{"formula": "trigonal CaSn₂Te₃", "sg": "P3̄m1", "case": "(112̄0) face, film thickness 11.1 Å", "xc": "SOGGA", "remark": "doubtful: it includes the strain energy of another functional's geometry", "surface energy [J/m²]": 0.52}
{"formula": "inverse Heusler Fe₂CoAl", "case": "point defect Ga_{Al}, sublattice concentration 1/8", "xc": "r²SCAN", "density of states within about 0.4 eV of the Fermi level [states/eV per atom]": 0.759, "spin polarisation near the Fermi level [%]": -54.41, "net spin moment of the cell [μB]": 49.65, "largest spin moment on one atom [μB]": 2.778}
{"formula": "Ga3SeS2", "case": "Cd substituting for Ga (site 4 of 6) in a sheet, 1 in 18", "xc": "PBEsol", "electron affinity [eV]": 5.60}
{"formula": "Y3Ag2Al7", "sg": "C2/m", "xc": "r²SCAN+SOC", "density of states within about 0.4 eV of the Fermi level [states/eV per atom]": 0.338}